First-principles data

Crystal  Symmetry  System  Method  Result
Ga2AlN3  Imm2  -1% biaxial strain in the (001) plane  PBEsol  strain energy per atom 1.907 meV/atom; mean in-plane stress (negative in compression) -2.731 GPa
stannite Cu2HgSiTe4  I-42m  +2% biaxial strain in the (110) plane  r2SCAN  strain energy per atom 6.764 meV/atom; mean in-plane stress (negative in compression) 1.898 GPa
ordered Sc0.5Ga0.25Al0.25N  P4/mmm, #123  +2.4% biaxial strain in the (001) plane  r2SCAN  strain energy per atom 14.38 meV/atom; mean in-plane stress (negative in compression) 8.932 GPa
BiSbSeTe2  P2/m, #10  -0.75% uniaxial strain along [010]  r2SCAN+D3(BJ)  strain energy per atom 0.359 meV/atom; applied uniaxial stress (σ > 0 for tension) -0.478 GPa
SrLiNaSiO4  I-4, #82  -2% biaxial strain in the (001) plane  AM05  strain energy per atom 4.373 meV/atom; mean in-plane stress (negative in compression) -2.901 GPa
SnSi2  P3m1, #156  +1.2% biaxial strain in the (0001) plane  N12  strain energy per atom 3.409 meV/atom; mean in-plane stress (negative in compression) 1.918 GPa
full-Heusler TaFe2Al  Fm-3m  +2.4% biaxial strain in the (110) plane, other dimensions held  r2SCAN  strain energy per atom 24.52 meV/atom; mean in-plane stress (negative in compression) 12.41 GPa
ordered YSc0.5In0.5N2  P4/mmm, #123  -1.5% biaxial strain in the (001) plane  PBEsol  strain energy per atom 7.610 meV/atom; mean in-plane stress (negative in compression) -6.189 GPa
anatase (TiO2)  -  +1.5% shear strain between [001] and [100]  r2SCAN+D3(BJ)-ATM  strain energy per atom 0.402 meV/atom; shear component of the stress tensor 0.745 GPa
rock-salt BaTe  Fm-3m, #225  +1.5% biaxial strain in the (001) plane  PBEsol  strain energy per atom 4.271 meV/atom; mean in-plane stress (negative in compression) 1.156 GPa
B1 GaN  -  +2% uniaxial strain along [001]  r2SCAN  strain energy per atom 2.841 meV/atom; applied uniaxial stress (σ > 0 for tension) 4.699 GPa
RhAlF6  R-3, #148  +3% uniaxial strain along [1-100], other dimensions held  PBEsol  strain energy per atom 2.985 meV/atom; applied uniaxial stress (σ > 0 for tension) 2.798 GPa
ordered In0.5Al0.5As0.75Sb0.25  R3m, #160  +3% uniaxial strain along [1-100]  rev-vdW-DF2  strain energy per atom 4.841 meV/atom; applied uniaxial stress (σ > 0 for tension) 2.004 GPa
BiSeBr  P2_1/m, #11  +2.25% shear strain between [010] and [100]  r2SCAN+D3(BJ)  strain energy per atom 0.353 meV/atom; shear component of the stress tensor 0.155 GPa
wurtzite ZnTe  P63mc  +0.75% uniaxial strain along [11-20]  Stillinger-Weber (force field)  strain energy per atom 0.279 meV/atom; applied uniaxial stress (σ > 0 for tension) 0.429 GPa
Ga2TeS  P63mc  +0.8% biaxial strain in the (0001) plane  LDA  strain energy per atom 0.987 meV/atom; mean in-plane stress (negative in compression) 0.829 GPa
IrRuY  Imma, #74  +3% biaxial strain in the (001) plane, other dimensions held  PET-OMAD-S (machine-learned potential)  strain energy per atom 36.30 meV/atom; mean in-plane stress (negative in compression) 10.44 GPa
ordered Mg0.4Cd0.6Se0.6Te0.4  R3m, #160  -2.4% uniaxial strain along [0001]  SevenNet-0 (machine-learned potential)  strain energy per atom 2.660 meV/atom; applied uniaxial stress (σ > 0 for tension) -1.121 GPa
MgRb2GeTe4  I-42m, #121  +1.6% biaxial strain in the (100) plane, other dimensions held  PBEsol  strain energy per atom 2.477 meV/atom; mean in-plane stress (negative in compression) 0.704 GPa
MgLaY  I4mm  +3.38% shear strain between [110] and [001]  PET-MAD-S 1.6 (machine-learned potential)  strain energy per atom 3.103 meV/atom; shear component of the stress tensor 0.920 GPa
ZnMg2O3  Immm, #71  +3.6% shear strain between [010] and [100]  PET-MAD-S 1.6 (machine-learned potential)  strain energy per atom 5.040 meV/atom; shear component of the stress tensor 4.741 GPa
delafossite AlAgO2  R-3m, #166  +3% shear strain between [0001] and [11-20]  r2SCAN  strain energy per atom 0.539 meV/atom; shear component of the stress tensor 0.525 GPa
CuSrTeF  P4/nmm, #129  +2.4% uniaxial strain along [100], other dimensions held  r2SCAN+SOC  strain energy per atom 4.080 meV/atom; applied uniaxial stress (σ > 0 for tension) 2.569 GPa
Sb2Se2Te  R-3m  +1.5% shear strain between [11-20] and [0001]  r2SCAN+rVV10  strain energy per atom 0.450 meV/atom; shear component of the stress tensor 0.332 GPa
PtSSe  C2/m, #12  -1.2% biaxial strain in the (100) plane  PET-OMat-S+D3(BJ) (machine-learned potential)  strain energy per atom 3.388 meV/atom; mean in-plane stress (negative in compression) -2.290 GPa
CuSc3O6  P-1, #2  +1.5% biaxial strain in the (010) plane  r2SCAN  strain energy per atom 5.259 meV/atom; mean in-plane stress (negative in compression) 5.072 GPa
hexagonal diamond Si  P6_3/mmc, #194  +0.75% biaxial strain in the (0001) plane  EDIP (force field)  strain energy per atom 1.553 meV/atom; mean in-plane stress (negative in compression) 1.643 GPa
ordered Ta0.5Nb0.5As0.5P0.5  Pc, #7  +1% biaxial strain in the (010) plane  r2SCAN  strain energy per atom 4.371 meV/atom; mean in-plane stress (negative in compression) 4.082 GPa
CdSiPBi  I2_12_12_1, #24  +2.4% uniaxial strain along [010]  r2SCAN+D4  strain energy per atom 2.439 meV/atom; applied uniaxial stress (σ > 0 for tension) 1.247 GPa
Ga2BP3  P3m1, #156  -0.75% biaxial strain in the (0001) plane  MS2  strain energy per atom 1.437 meV/atom; mean in-plane stress (negative in compression) -1.693 GPa
MgCaO2  Pmmn, #59  +0.8% biaxial strain in the (001) plane  BLYP  strain energy per atom 1.129 meV/atom; mean in-plane stress (negative in compression) 2.064 GPa
FrNa2AsS4  I-42m  +1.5% biaxial strain in the (100) plane  r2SCAN  strain energy per atom 1.480 meV/atom; mean in-plane stress (negative in compression) 0.530 GPa